Calculated properties

Within PBEsol, Ru5Ni (P-6m2) is found to have a ΔH_f of 0.1 eV atom⁻¹. Within PBE, CdS (P63mc) is found to have a ΔH_f of -0.6 eV atom⁻¹. Experimentally, CdS (hexagonal, P63mc) has a formation enthalpy of -161.9 kJ/mol.